Relaxed structures from a DFT study of an N vacancy near the interface of Si3N4 on GaN(1-100)

They can include metastable forms and reference structures, such as a clean host or a free molecule. Learned potentials proposed many of the starting structures, and made any amorphous part.

A periodic cell (Ga160H36N299Si100, charge +1), relaxed in HSE06:
595
Lattice="12.7344 10.3688 0 -12.7344 10.3688 0 -0.7444 -0.0573 24.4299" pbc="T T T"
Ga -8.054 12.492 0.447
Ga -4.951 12.963 0.441
Ga -1.793 2.438 0.525
Ga -1.801 12.809 0.524
Ga 4.685 12.795 0.455
Ga 7.788 12.961 0.452
N 4.559 14.841 0.53
N -11.31 9.605 0.614
N 1.424 9.621 0.62
Ga 1.471 2.526 0.652
N -5.04 4.607 0.699
N 1.324 4.581 0.708
N -1.89 9.693 0.689
N 10.844 9.691 0.691
Ga 1.461 12.902 0.659
N 1.289 14.95 0.698
N -5.072 14.979 0.706
N -1.899 4.458 0.754
N -7.998 9.695 0.84
N -1.919 14.829 0.755
Ga -8.185 7.738 0.933
Ga -1.9 7.727 0.928
Ga 1.266 7.711 0.911
Ga 4.55 7.775 0.946
N 4.731 9.704 0.858
Ga 1.272 18.047 0.906
Ga -1.901 18.095 0.929
Ga -5.015 7.701 0.957
Ga 7.719 7.728 0.961
N -4.958 9.643 0.97
N 7.768 9.662 0.978
Ga -0.198 10.345 1.522
Ga 12.537 10.335 1.52
N -3.408 12.322 1.537
N 9.343 12.322 1.543
N -0.18 1.925 1.55
Ga -9.725 10.297 1.643
Ga 3.026 10.354 1.642
N -9.63 12.291 1.595
N -6.485 12.345 1.565
N -0.199 12.296 1.554
N 3.091 12.309 1.599
N 6.254 12.366 1.581
Ga 2.95 15.503 1.579
Ga -3.454 5.135 1.74
Ga -0.296 5.149 1.697
Ga 2.895 5.207 1.659
Ga 6.088 5.172 1.694
Ga -3.377 10.381 1.733
Ga 9.356 10.385 1.737
Ga -3.463 15.512 1.746
Ga -0.297 15.514 1.695
Ga 6.106 15.495 1.687
N -6.629 7.066 1.837
N -0.317 7.106 1.848
N 2.906 7.125 1.769
N 6.101 7.093 1.843
Ga -6.498 10.38 1.803
Ga 6.221 10.432 1.797
N -0.324 17.472 1.847
N 2.91 17.458 1.754
N -3.448 7.075 1.877
N -3.458 17.448 1.878
Ga -0.212 2.543 3.435
N -0.209 9.724 3.421
Ga -3.398 12.927 3.443
Ga -0.217 12.915 3.437
Ga 3.019 12.935 3.449
Ga 9.34 12.927 3.446
N 2.968 14.888 3.442
N -0.208 20.091 3.42
Ga 3.027 2.558 3.455
N -3.427 4.498 3.547
N -0.24 4.497 3.512
N 2.97 4.515 3.46
N -9.758 9.698 3.476
N -3.38 9.718 3.549
N 2.976 9.715 3.478
Ga -6.56 12.943 3.454
Ga 6.182 12.945 3.459
N -6.616 14.883 3.501
N -3.434 14.867 3.548
N -0.247 14.866 3.513
N 6.128 14.884 3.511
Ga -6.604 7.741 3.625
Ga -3.423 7.752 3.647
Ga -0.258 7.766 3.622
Ga 2.936 7.762 3.596
Ga 6.129 7.768 3.635
Ga 9.31 7.757 3.65
N -6.568 9.709 3.591
N 6.165 9.725 3.589
N 9.355 9.719 3.552
Ga -0.259 18.13 3.62
Ga 2.935 18.097 3.575
N -1.794 1.929 4.389
N 1.404 1.935 4.362
Ga 1.355 5.148 4.427
Ga 4.54 5.165 4.446
Ga -11.362 10.347 4.386
Ga -8.182 10.347 4.446
Ga -1.774 10.35 4.425
Ga 10.962 10.349 4.425
Ga 1.372 10.358 4.387
Ga 4.552 10.362 4.449
N -8.142 12.301 4.407
N -4.982 12.305 4.401
N -1.803 12.298 4.389
N 1.395 12.308 4.368
N 4.59 12.31 4.411
N 7.763 12.307 4.412
Ga 1.367 15.51 4.408
Ga 4.534 15.523 4.434
Ga -1.827 5.144 4.465
Ga -5.016 5.154 4.466
N -8.212 7.109 4.495
N -5.019 7.105 4.529
N -1.831 7.101 4.532
N 1.351 7.104 4.486
N 4.523 7.115 4.499
N 7.709 7.108 4.529
Ga -4.969 10.354 4.475
Ga 7.764 10.36 4.475
Ga -5.017 15.528 4.466
Ga -1.826 15.514 4.464
N -1.835 17.47 4.532
N 1.349 17.47 4.482
Ga 1.387 2.558 6.239
N -11.36 9.704 6.227
N 1.374 9.706 6.229
Ga 1.385 12.932 6.239
Ga -1.799 2.555 6.26
N -5.011 4.516 6.293
N -1.822 4.505 6.296
N 1.38 4.512 6.261
N 4.552 4.523 6.274
Ga -5.012 7.749 6.346
Ga -1.828 7.741 6.347
Ga 1.361 7.747 6.313
Ga -8.194 7.752 6.323
Ga 4.541 7.758 6.329
Ga 7.721 7.752 6.348
N -8.19 9.71 6.269
N -4.982 9.706 6.284
N -1.783 9.7 6.261
N 4.544 9.713 6.271
N 7.752 9.706 6.285
N 10.952 9.7 6.262
Ga -8.161 12.94 6.267
Ga -4.987 12.936 6.269
Ga -1.801 12.924 6.259
Ga 4.572 12.943 6.266
Ga 7.75 12.938 6.273
N -5.015 14.884 6.289
N -1.824 14.874 6.295
N 1.379 14.884 6.255
N 4.551 14.894 6.273
Ga -1.829 18.109 6.346
Ga 1.361 18.111 6.307
N -0.196 1.919 7.185
Ga -3.422 5.142 7.229
Ga -0.218 5.136 7.204
Ga 2.965 5.157 7.212
Ga 6.138 5.162 7.229
N -6.608 7.116 7.244
N -3.427 7.096 7.247
N -0.226 7.092 7.221
N 2.949 7.11 7.224
N 6.126 7.115 7.246
Ga -12.93 10.332 7.191
Ga -9.785 10.347 7.18
Ga -3.38 10.338 7.176
Ga -0.196 10.335 7.191
Ga 9.354 10.339 7.176
Ga -6.586 10.354 7.168
Ga 2.949 10.351 7.181
Ga 6.149 10.358 7.169
N -9.76 12.304 7.183
N -6.578 12.31 7.207
N -3.392 12.293 7.19
N -0.199 12.289 7.185
N 2.972 12.306 7.184
N 6.157 12.312 7.209
N 9.347 12.293 7.193
Ga -3.422 15.511 7.228
Ga -0.216 15.504 7.198
Ga 2.963 15.524 7.207
Ga 6.138 15.53 7.226
N -3.428 17.464 7.246
N -0.226 17.461 7.22
N 2.949 17.479 7.222
N -0.21 4.485 9.035
Ga -0.243 7.725 9.048
Ga -9.783 7.754 9.049
N -9.775 9.711 9.009
N -6.583 9.724 8.975
N -3.389 9.68 8.983
N -0.182 9.681 9.024
N 2.959 9.712 9.01
N 6.151 9.725 8.977
N 9.345 9.68 8.983
Ga -3.389 12.92 9.05
Ga -9.753 12.951 9.036
Ga 2.981 12.952 9.036
N -0.21 14.855 9.032
Ga -0.243 18.092 9.046
N -0.182 20.05 9.024
Ga -0.191 2.533 9.051
Ga -3.388 2.551 9.052
N -3.44 4.5 9.065
N 2.983 4.531 9.053
Ga -3.448 7.724 9.081
Ga -6.603 7.768 9.079
Ga 2.951 7.756 9.051
Ga 6.132 7.769 9.081
Ga -0.192 12.903 9.05
Ga -6.571 12.96 9.068
Ga 6.163 12.961 9.069
N -6.59 14.903 9.062
N -3.442 14.868 9.063
N 2.983 14.901 9.052
N 6.145 14.904 9.062
Ga -3.449 18.094 9.081
N -1.843 7.047 9.941
N 1.351 7.092 9.949
Ga -4.978 10.349 9.873
Ga -1.799 10.288 9.91
Ga 10.935 10.288 9.911
Ga -8.168 10.4 9.872
Ga 4.566 10.401 9.873
Ga 7.757 10.35 9.874
N -1.843 17.416 9.94
N 1.351 17.461 9.947
N -1.786 1.875 9.969
N 1.419 1.907 9.992
Ga -1.824 5.093 9.953
Ga 1.377 5.132 9.966
Ga -5.025 5.153 10.046
Ga 4.576 5.175 10.018
N -8.201 7.127 9.983
N -5.04 7.105 10.038
N 4.533 7.127 9.984
N 7.694 7.105 10.039
Ga -11.337 10.321 9.994
Ga 1.397 10.322 9.994
N -1.787 12.244 9.967
N -4.973 12.313 9.994
N 1.417 12.277 9.992
N 7.762 12.313 9.996
N -8.18 12.359 10.007
N 4.553 12.36 10.007
Ga -5.025 15.523 10.046
Ga -1.824 15.462 9.95
Ga 1.377 15.5 9.964
Ga 4.575 15.543 10.016
N -4.975 9.683 11.637
N 7.759 9.683 11.639
N -8.12 9.778 11.642
N 4.615 9.778 11.643
N -1.786 9.585 11.689
N 10.948 9.585 11.69
Ga -1.76 2.456 11.829
Ga 1.459 2.522 11.838
N -1.832 4.398 11.755
N 1.406 4.466 11.786
Ga -1.901 7.642 11.766
Ga 1.296 7.734 11.756
Ga -8.249 7.821 11.785
Ga 4.486 7.822 11.787
Ga -1.76 12.826 11.827
Ga 1.459 12.892 11.838
N -1.833 14.768 11.753
N 1.406 14.836 11.785
Ga -1.901 18.011 11.765
Ga 1.297 18.102 11.754
N -5.075 4.546 11.907
N 4.61 4.616 11.882
Ga -5.081 7.761 11.897
Ga 7.653 7.761 11.898
N -11.301 9.691 11.854
N 1.434 9.691 11.855
Ga -8.168 13.038 11.874
Ga -4.936 12.962 11.859
Ga 4.566 13.038 11.874
Ga 7.798 12.962 11.861
N -5.076 14.915 11.906
N 4.609 14.985 11.881
Ga -6.508 10.412 12.543
Ga 6.226 10.413 12.545
N -0.3 6.96 12.636
Ga -3.374 10.144 12.618
Ga 9.36 10.144 12.621
N -6.56 12.334 12.646
N 6.174 12.334 12.647
N -0.3 17.329 12.635
Ga -0.235 4.96 12.711
N 2.856 7.098 12.704
Ga -12.962 10.244 12.748
Ga -0.228 10.245 12.748
Ga -0.235 15.33 12.709
N 2.855 17.468 12.704
N -0.095 1.85 12.753
Ga -3.402 4.957 12.79
Ga 2.944 5.165 12.763
N -3.464 6.939 12.766
Ga -9.596 10.331 12.766
Ga 3.138 10.332 12.767
N -3.352 12.104 12.787
N 9.383 12.104 12.789
N -0.096 12.22 12.753
Ga -3.402 15.327 12.788
Ga 2.944 15.533 12.763
N -3.464 17.309 12.766
N -6.732 7.369 12.934
N 6.002 7.369 12.935
Ga -6.614 5.298 13.041
Ga 6.121 5.299 13.042
N -9.7 12.295 12.98
N 3.034 12.296 12.981
H -6.568 12.509 13.65
H 6.166 12.51 13.651
N -8.888 9.161 14.137
N 3.847 9.162 14.136
H -0.765 9.871 14.139
H -0.766 20.24 14.139
Si -10.061 7.978 14.228
Si 2.675 7.978 14.228
N -3.768 9.196 14.201
N 8.965 9.196 14.205
Si -0.296 7.42 14.302
Si -0.296 17.789 14.301
N -3.432 3.88 14.372
N -0.307 4.045 14.354
N 3.172 4.346 14.414
Si -3.456 7.54 14.443
Si -7.275 8.55 14.351
Si 5.459 8.551 14.352
N -6.36 9.966 14.369
N 6.374 9.967 14.37
N -3.433 14.25 14.37
N -0.311 14.415 14.352
N 3.173 14.716 14.414
Si -3.456 17.909 14.443
Si -3.151 2.191 14.509
Si -0.105 2.384 14.459
Si -3.151 12.56 14.506
Si -0.105 12.755 14.458
N 1.062 8.446 14.614
Si -9.823 13.033 14.649
N 1.061 18.816 14.615
Si 2.911 13.034 14.65
N -1.853 7.506 14.963
N -6.716 15.368 14.992
N 6.019 15.366 14.99
N -1.853 17.875 14.962
N -1.566 1.775 15.12
N -1.567 12.145 15.119
Si -4.853 10.038 15.18
Si 7.88 10.039 15.185
N 1.401 2.148 15.396
N 0.287 6.29 15.429
N 1.4 12.52 15.397
N 0.287 16.659 15.429
H -1.56 0.854 15.538
Si 4.476 4.424 15.525
N -4.312 6.317 15.489
H -1.561 11.223 15.535
Si 4.476 14.793 15.526
N -4.313 16.688 15.489
N -4.148 11.595 15.622
N 8.587 11.596 15.627
N 2.879 7.15 15.692
N 2.878 17.519 15.692
N -7.156 7.575 15.753
N 5.577 7.577 15.754
N -8.466 13.025 15.809
N 4.266 13.027 15.812
Si -3.555 4.681 15.856
Si -0.362 4.825 15.852
H -1.796 7.267 15.945
Si -3.557 15.05 15.853
Si -0.365 15.195 15.851
H -1.796 17.639 15.944
Si -5.975 6.303 16.028
Si 6.76 6.307 16.03
Si 1.277 7.449 16.095
Si 1.276 17.819 16.096
N -1.958 4.851 16.517
N -5.034 9.039 16.539
N 7.696 9.043 16.545
H -5.408 13.886 16.455
H 7.326 13.889 16.462
N -1.962 15.223 16.515
Si -8.535 7.118 16.69
Si 4.199 7.118 16.692
H -6.006 8.779 16.669
H 6.723 8.787 16.675
N -4.481 3.558 16.882
N -10.514 10.481 16.907
N 2.223 10.484 16.901
N -4.482 13.924 16.879
N 4.265 5.374 16.986
N 4.268 15.745 16.986
Si 1.613 1.758 17.137
H 1.574 4.874 17.124
Si 1.613 12.13 17.138
H 1.569 15.242 17.125
N 0.637 4.505 17.24
N 0.632 14.872 17.239
Si -4.084 12.247 17.286
Si 8.649 12.25 17.292
Si -8.319 12.611 17.471
Si 4.415 12.615 17.475
N 0.795 8.027 17.571
H -2.825 9.779 17.588
H 9.904 9.779 17.6
N 0.79 18.395 17.572
N -6.123 6.255 17.892
N 6.608 6.261 17.895
Si -4.202 9.464 17.942
Si -11.703 9.725 17.864
Si 1.034 9.727 17.856
N -0.694 9.948 17.946
N -0.696 20.318 17.948
Si 8.524 9.47 17.951
N -7.96 10.973 18.034
N 4.775 10.976 18.034
Si -1.867 5.336 18.127
N -8.892 8.103 18.077
N 3.843 8.102 18.08
Si -9.312 9.844 18.102
Si 3.426 9.848 18.099
N -9.893 12.893 18.14
N 2.839 12.895 18.143
Si -1.873 15.707 18.125
Si 5.374 5.093 18.245
N -7.117 13.658 18.239
N 5.614 13.662 18.243
Si 5.372 15.461 18.249
N 0.235 1.999 18.272
N -2.639 2.112 18.28
N -1.821 7.029 18.313
N -4.999 11.032 18.292
N 7.731 11.038 18.302
N 0.232 12.367 18.271
N -2.641 12.48 18.278
N -1.83 17.401 18.314
Si -0.653 8.214 18.468
Si -0.658 18.583 18.47
Si -1.238 1.051 18.707
Si 0.368 3.698 18.725
Si -1.239 11.418 18.706
Si 0.361 14.066 18.725
H 2.337 16.553 18.844
H 2.334 6.192 18.868
N -3.396 5.13 18.978
N -4.27 8.072 18.956
N 8.455 8.076 18.964
Si -6.524 10.637 19.009
Si 6.203 10.65 19.026
N -3.405 15.499 18.973
N -1.16 4.212 19.247
N -10.648 9.846 19.244
N 2.088 9.854 19.237
N -1.169 14.582 19.243
Si -5.872 7.501 19.261
Si 6.852 7.513 19.272
Si -2.775 3.515 19.41
Si -3.194 6.838 19.389
Si 3.423 7.003 19.409
N -6.689 8.999 19.394
N 6.036 9.01 19.406
Si -2.784 13.885 19.404
Si -3.203 17.207 19.387
Si 3.417 17.366 19.399
N 4.768 5.852 19.705
N 4.765 16.228 19.705
Si 2.752 2.885 19.856
N 1.568 4.172 19.922
H -5.226 4.344 19.89
Si -6.949 13.131 19.9
Si 5.787 13.145 19.91
Si 2.75 13.259 19.86
N 1.56 14.542 19.918
H -5.254 14.73 19.908
N -0.148 8.373 20.078
H -7.398 8.922 20.115
H 5.332 8.937 20.134
N -0.154 18.739 20.08
N -1.69 10.832 20.363
N 11.055 10.84 20.366
Si -11.258 8.919 20.518
Si 1.479 8.934 20.511
N -6.708 11.537 20.499
N 6.008 11.549 20.51
N -8.427 13.628 20.507
N 4.304 13.647 20.508
N -5.809 14.223 20.601
N 6.958 14.209 20.587
N -9.925 7.819 20.804
N 2.819 7.839 20.81
N -3.282 2.829 20.935
N -3.306 13.197 20.927
H -0.678 13.719 20.946
H -0.656 3.337 20.954
N -2.751 6.887 21.009
N -5.839 7.212 20.99
N 6.87 7.23 21.005
N -10.635 12.18 20.991
N 2.098 12.186 20.998
N -2.78 17.248 21.012
Si 4.799 4.788 21.098
Si 4.773 15.179 21.109
H -2.036 6.185 21.211
Si -0.863 9.513 21.164
H -2.073 16.54 21.222
Si -0.865 19.881 21.165
H -5.724 6.251 21.273
H 7.058 6.282 21.29
H -10.007 11.468 21.33
H 2.741 11.499 21.36
Si 1.761 4.981 21.464
Si 1.743 15.343 21.466
Si -2.113 1.712 21.562
N -0.637 2.545 21.586
Si -2.129 12.078 21.553
N -0.656 12.912 21.56
N -12.043 9.778 21.809
N 0.694 9.778 21.809
N 3.368 5.238 21.861
Si -4.725 13.6 21.879
Si 8.024 13.6 21.876
N 3.345 15.61 21.879
Si 0.941 12.689 22.147
Si 0.965 2.32 22.154
Si -6.834 11.35 22.272
Si 5.883 11.386 22.297
N 1.17 6.385 22.361
Si -2.945 7.825 22.386
Si -5.781 8.244 22.428
Si 6.929 8.273 22.441
N 1.149 16.746 22.361
Si -2.963 18.196 22.385
H -1.148 3.903 22.485
Si 2.601 7.472 22.494
N -1.755 9.062 22.531
H -1.177 14.273 22.471
Si 2.621 17.777 22.487
N -1.768 19.428 22.523
N -4.217 9.024 22.643
N 1.242 3.918 22.673
N 8.506 9.031 22.654
N -6.983 9.561 22.65
N 5.735 9.593 22.673
N 1.212 14.281 22.664
N -7.154 15.208 22.697
N 5.577 15.215 22.682
N -4.28 4.596 22.861
N -1.263 4.843 22.886
N -5.636 12.466 22.903
N 7.116 12.474 22.908
N -4.299 14.963 22.87
N -1.29 15.213 22.872
N -10.056 9.146 23.101
N 2.682 9.188 23.112
N -2.615 11.69 23.192
N 10.136 11.688 23.199
N -8.317 11.562 23.25
N 4.428 11.631 23.306
Si 0.349 5.198 23.431
Si 4.093 5.351 23.4
Si -2.903 10.018 23.382
Si 9.828 10.02 23.385
Si -11.515 10.066 23.379
Si 1.207 10.086 23.384
Si 0.324 15.556 23.428
Si 4.078 15.66 23.435
Si -5.738 5.323 23.52
Si -8.546 9.855 23.496
Si 4.181 9.933 23.533
Si -5.741 15.708 23.534
Si -2.775 5.156 23.581
N -5.833 7.02 23.641
N 6.876 7.032 23.649
N -11.68 11.751 23.564
N 1.006 11.759 23.561
Si -2.789 15.526 23.585
N -2.836 6.819 23.732
N -8.981 6.925 23.68
N 3.722 6.95 23.693
N -2.859 17.188 23.733
H 0.032 6.814 24.088
H 0.001 17.193 24.073
H -5.764 9.841 24.416
H 6.963 9.862 24.424
